* melt-quenched amorphous InGaZnO₄ (quench rate 270 K/ps), O atom (bonded to 2 In and 2 Zn; 3.53 Å from the defect) at an O vacancy holding one H (charge +1; as H on metal; the missing O was bonded to 1 In, 1 Ga and 1 Zn; nearest metals Ga at 1.8 Å, Zn at 1.9 Å, In at 2.2 Å, Zn at 3.2 Å and Ga at 3.2 Å): HSE06 on r2SCAN geometries (remark: such values missed their lab check; a learned potential made the glass) oxygen-17 quadrupolar coupling C_Q 2.34 MHz